compound	space group	case	method	remark	E_f [eV]
Ag4Lu	C2/m, no. 12	neutral Lu vacancy (VLu), 30-atom supercell, Ag-rich conditions	PET-OMAD-S (machine-learned potential)	-	1.35
CoTa4P	I422, no. 97	neutral Ta-on-Co antisite (TaCo), 24-atom simulation cell, with respect to the elemental phases	MACE-MPA-0 (machine-learned potential)	-	2.86
WSSe	Pm, no. 6	neutral W vacancy (VW) (next to 2 S and 4 Se), 24-atom simulation cell, with respect to the elemental phases	DFT (LDA)	doubtful: it includes the strain energy of another functional's geometry	5.12
Si7C3	I-4m2, no. 119	neutral C vacancy (VC) (site 2 of 2), 50-atom supercell, C-rich conditions	DFT-r2SCAN	-	4.02